{"compound": "orthorhombic GaAlIn2PAs3", "space_group": "Pmm2, no. 25", "method": "WC", "remark": "doubtful: it includes the strain energy of another functional's geometry", "excess enthalpy over a mechanical mixture of Pmm2 GaAl3PAs3 and Pmm2 GaIn3PAs3 [meV/atom]": 9.395}